PBEsol ΔSCF on r2SCAN+rVV10 geometries predicts that a W atom (in F5W; bonded to 5 F, and to 3 Pd of the surface) of the adsorbed product of the step WF6 → WF5* + F* on clean Pd(111) (coverage 0.95 per nm²) (remark: not checked against measurements; the product may have lower forms; less sure for a transition metal in a compound) has an E_B(W 4f7/2) + Φ(adsorbate-free surface) − E_B(W 4f7/2 of W bonded to 6 F in gas-phase WF₆) of -5.71 eV.
PBEsol ΔSCF on r2SCAN+rVV10 geometries gives a W atom (bonded to 5 Cl, and to O of the surface) of intact adsorbed WCl5 on (110) surface of molybdenum with a 2×1 superstructure of oxygen in threefold hollows at half-monolayer coverage (coverage 0.89 per nm²) (remark: not checked against measurements; partly dissociated, with a bond stretched by over 18%; at best metastable, as a reacted form is lower; about the mean of a spin-split line; may include a change of magnetic state; less sure for a transition metal in a compound) an E_B(W 4f7/2) + Φ(adsorbate-free surface) − E_B(W 4f7/2 of W bonded to 6 F in gas-phase WF₆) of -7.55 eV.